DFT results

Calculations on HgZnS2 (P-4m2) with HSE06 yield a calculated lowest direct bandgap of 1.54 eV, a calculated band-gap energy (incl. SOC) of 1.53 eV and a calculated minimum direct band gap with spin-orbit coupling of 1.53 eV.
Calculations on CsAgRuCl6 (C2) with HSE06 yield a calculated lowest direct bandgap of 1.58 eV.